Computed values

With rVV10, we obtain for ScSnGeSbSe5 (P3m1) (-2% biaxial strain in the (0001) plane) a volume per atom of 26 Å³ per atom.

Calculations on BeBrCl (Ima2, no. 46) with PBE+D3(BJ) yield a volume per atom of 24 Å³ per atom.

Calculations on CuZr (Pm-3m) (+1.6% uniaxial strain along [110], other dimensions held) with MACE-MPA-0 (machine-learned potential) yield an E(ε) − E(0) of 2.232 meV/atom and a σ (uniaxial, tension positive) of 2.519 GPa.

Calculations on aluminum indium gallium nitride (AlIn2Ga3N6) (Cm, no. 8) (+1% uniaxial strain along [100]) with LDA yield a volume per atom of 12 Å³ per atom.